Crystal	Case	Theory	Remark	Electron energy at the ionization cross section maximum [eV]
gaseous GeCl2(NMe2)	name: dichloro(dimethylamido)germanium	binary-encounter-Bethe (BEB) theory on G0W0 levels//ωB97X-D3(BJ)	not checked against measurements	68
gaseous SeO2F	name: fluorodioxoselenium	binary-encounter-Bethe (BEB) theory on G0W0 levels//ωB97X-D3(BJ)	not checked against measurements	98
gaseous SiMe3(NHMe)	name: trimethyl(methylamino)silane	binary-encounter-Bethe (BEB) theory on G0W0 levels//ωB97X-D3(BJ)	not checked against measurements	70
gaseous Ga(OSiH3)	name: (siloxo)gallium	binary-encounter-Bethe (BEB) theory on G0W0 levels//ωB97X-D3(BJ)	not checked against measurements	73
gaseous GeCl2(NHMe2)	name: dichloro(dimethylamine)germanium	binary-encounter-Bethe (BEB) theory on G0W0 levels//ωB97X-D3(BJ)	not checked against measurements	67
gaseous Al(O2CH)3	name: tris(formato)aluminium	binary-encounter-Bethe (BEB) theory on G0W0 levels//ωB97X-D3(BJ)	not checked against measurements	94
gaseous PbCl4	name: lead tetrachloride	binary-encounter-Bethe (BEB) theory on G0W0 levels//ωB97X-D3(BJ)	not checked against measurements; too low, as an outer core shell is left out	67
gaseous P(NMe2)3	name: tris(dimethylamino)phosphine	binary-encounter-Bethe (BEB) theory on G0W0 levels//ωB97X-D3(BJ)	not checked against measurements	72
gaseous TeCl(NH2)	name: amidochlorotellurium	binary-encounter-Bethe (BEB) theory on G0W0 levels//ωB97X-D3(BJ)	not checked against measurements	62
gaseous CH4	name: methane	binary-encounter-Bethe (BEB) theory on G0W0 levels//ωB97X-D3(BJ)	not checked against measurements	74
gaseous In(iPr)3	name: triisopropylindium	binary-encounter-Bethe (BEB) theory on G0W0 levels//ωB97X-D3(BJ)	not checked against measurements	71
gaseous SnCp2	name: bis(cyclopentadienyl)tin	binary-encounter-Bethe (BEB) theory on G0W0 levels//ωB97X-D3(BJ)	not checked against measurements	66
gaseous TMCTS	name: 2,4,6,8-tetramethylcyclotetrasiloxane	binary-encounter-Bethe (BEB) theory on G0W0 levels//ωB97X-D3(BJ)	not checked against measurements	76
gaseous In(C5Me5)	name: (pentamethylcyclopentadienyl)indium	binary-encounter-Bethe (BEB) theory on G0W0 levels//ωB97X-D3(BJ)	not checked against measurements	70
gaseous SiF2I2	name: difluorodiiodosilane	binary-encounter-Bethe (BEB) theory on G0W0 levels//ωB97X-D3(BJ)	not checked against measurements	67
gaseous AlMe2(tBu)	name: (tert-butyl)dimethylaluminium	binary-encounter-Bethe (BEB) theory on G0W0 levels//ωB97X-D3(BJ)	not checked against measurements	68
gaseous Al(tBu)2	name: bis(tert-butyl)aluminium	binary-encounter-Bethe (BEB) theory on G0W0 levels//ωB97X-D3(BJ)	not checked against measurements	68
gaseous Ge(NH2)4	name: tetraaminogermane	binary-encounter-Bethe (BEB) theory on G0W0 levels//ωB97X-D3(BJ)	not checked against measurements	74
gaseous Bi(NMe2)	name: (dimethylamido)bismuth	binary-encounter-Bethe (BEB) theory on G0W0 levels//ωB97X-D3(BJ)	not checked against measurements; a ground state's spin is unsure	62
gaseous Mg(tBu)Cl	name: (tert-butyl)chloromagnesium	binary-encounter-Bethe (BEB) theory on G0W0 levels//ωB97X-D3(BJ)	not checked against measurements	66
gaseous SiF(NH3)	name: amminefluorosilicon	binary-encounter-Bethe (BEB) theory on G0W0 levels//ωB97X-D3(BJ)	not checked against measurements	68
gaseous GaMe(hfac)	name: (hexafluoroacetylacetonato)(methyl)gallium	binary-encounter-Bethe (BEB) theory on G0W0 levels//ωB97X-D3(BJ)	not checked against measurements	100
gaseous TeBr(NH2)	name: amidobromotellurium	binary-encounter-Bethe (BEB) theory on G0W0 levels//ωB97X-D3(BJ)	not checked against measurements	59
gaseous GeH2Ph	name: dihydrido(phenyl)germanium	binary-encounter-Bethe (BEB) theory on G0W0 levels//ωB97X-D3(BJ)	not checked against measurements	66
gaseous In(hmds)	name: (bis(trimethylsilyl)amido)indium	binary-encounter-Bethe (BEB) theory on G0W0 levels//ωB97X-D3(BJ)	not checked against measurements	69
gaseous GeF3Cl	name: chlorotrifluorogermane	binary-encounter-Bethe (BEB) theory on G0W0 levels//ωB97X-D3(BJ)	not checked against measurements	97
gaseous B(NHMe)3	name: tris(methylamino)borane	binary-encounter-Bethe (BEB) theory on G0W0 levels//ωB97X-D3(BJ)	not checked against measurements	74
gaseous ZnCl(OCH2CF3)	name: chloro(2,2,2-trifluoroethoxo)zinc	binary-encounter-Bethe (BEB) theory on G0W0 levels//ωB97X-D3(BJ)	not checked against measurements	100
gaseous PHBr	name: bromohydridophosphorus	binary-encounter-Bethe (BEB) theory on G0W0 levels//ωB97X-D3(BJ)	not checked against measurements	58
gaseous As(O)H2	name: dihydridooxoarsenic	binary-encounter-Bethe (BEB) theory on G0W0 levels//ωB97X-D3(BJ)	not checked against measurements	73
gaseous BBrI	name: bromoiodoboron	binary-encounter-Bethe (BEB) theory on G0W0 levels//ωB97X-D3(BJ)	not checked against measurements	58
gaseous Sn(iPr)(NMe2)2	name: bis(dimethylamido)(isopropyl)tin	binary-encounter-Bethe (BEB) theory on G0W0 levels//ωB97X-D3(BJ)	not checked against measurements	69